Compound  Space group  Case  Theory  Remark  Formation enthalpy [eV/atom]
K4ZnCSe  R3m  -  PBE  -  0.00
rhombohedral GaInSbAs  R3m, rhombohedral  -  PBE+D3(BJ)  doubtful: it includes the strain energy of another functional's geometry  -0.07
rhombohedral GaScF$_{6}$  R$\bar{3}$, rhombohedral  -  PET-MAD-S 1.6 (machine-learned potential)  -  -3.60
Ga$_{2}$InTe$_{3}$  -  2D form  r2SCAN  -  -0.43
HfZr2N3  P-3m1  -  PBEsol  -  -1.98
Ga4Sb3As  P-43m  -  PBE  -  -0.19
SrPb3  Pm-3m  -  WC  -  -0.44
ScGaGeSiO7  P1  -  optB86b-vdW  doubtful: it includes the strain energy of another functional's geometry  -2.59